Crystal	Space group	System	Functional	Result	expt.
W4Ni	I4/m, No. 87	-	GGA-PBEsol	lattice constant a 6.802 Å; lattice constant c 3.207 Å; density 17.77 g/cm³; mean distance to the nearest neighbour 2.658 Å; mean distance from Ni to its 8 nearest neighbours 2.672 Å	-
GeS2	I-42d, No. 122	-	r²SCAN	lattice constant a 5.660 Å; lattice constant c 9.030 Å; density 3.140 g/cm³; mean distance to the nearest neighbour 2.227 Å; mean distance from Ge to its 4 nearest neighbours 2.227 Å	a = 5.48, c = 9.14 Å (II); GeS2 (phase not stated): density 2.94 g/cm³ (287 K)
Ca2Ag3Ga	R-3m, No. 166	-	r²SCAN	lattice constant a 5.712 Å; lattice constant c 13.64 Å; density 6.121 g/cm³; mean distance to the nearest neighbour 2.961 Å; mean distance from Ag to its 6 nearest neighbours 2.840 Å	-
SiS2	-	atomically thin sheet, 180°-twisted bilayer with S directly above non-interfacial S	HSE06+D3	lattice constant a 3.258 Å; mean distance to the nearest neighbour 2.289 Å; height between the outermost atoms 8.644 Å; spacing of the two layers' centres 6.036 Å	-